DFT results

* rhombohedral ZrTa (space group R3̄m, no. 166): r²SCAN+rVV10 DOS within ~0.2 eV of EF 1.272 states/eV per atom, mean Fermi velocity ⟨vF⟩ 5.305 10⁵ m/s
* L12-ordered CuAu₃: PBE (remark: doubtful) DOS within ~0.2 eV of EF 0.332 states/eV per atom, mean Fermi velocity ⟨vF⟩ 9.078 10⁵ m/s
* tetragonal CuInAg (space group I4mm, no. 107): PBE DOS within ~0.2 eV of EF 0.262 states/eV per atom
* hexagonal FeNbAs₂Cl₂ (space group P6̄m2, no. 187): LDA DOS within ~0.2 eV of EF 0.631 states/eV per atom, max. atomic spin moment ms 0.000 μ_B
* monoclinic TiMoNb₃Ru₅ (space group Pm, no. 6): PBE DOS within ~0.2 eV of EF 0.687 states/eV per atom
* monoclinic bismuth monoselenide (space group P2₁/c, no. 14): LDA DOS within ~0.2 eV of EF 0.379 states/eV per atom
* rhombohedral BiTiO₃ (space group R3m, no. 160): LDA DOS within ~0.2 eV of EF 0.466 states/eV per atom
* TaNb3N4 (space group R-3m), at 8 GPa: revTPSS DOS within ~0.2 eV of EF 0.422 states/eV per atom